formula & functional & remark & result \\
\hline
gas-phase dissociative ionization e⁻ + phenol → Ph + OH⁺ + 2 e⁻ & B2GP-PLYP-D3(BJ)//ωB97X-D3(BJ) & this method's mean absolute error is over its lab check's limit & thermodynamic energy threshold E_thr at 0 K 17.64 eV \\
CHNCH on the (111) surface of iridium & rev-vdW-DF2 & this method missed its lab check & ΔEf (vs. CH₄(g), NH₃(g), H₂(g)) 2.86 eV \\